DFT results

Q: What does r2SCAN+SOC give for neutral antisite aluminum on the platinum sublattice (site 2 of 3) in tetragonal Sr₂Pt₄CuAl₃ intermetallic in P4̄m2, #115 (30-atom cell, from the pure elements)?
A: The formation energy is 1.70 eV.

Q: What does DFT (PBEsol) give for In substituting for Zn (14-fold site) in HfRh4NiZn2 in P4/mmm (1 in 8)?
A: The a-axis lattice constant is 4.301 Å, the unit-cell edge length c is 6.028 Å, the average bond length at the dopant site (14 nearest neighbors) is 2.868 Å and the relative change in mean atomic volume is 1.301 %.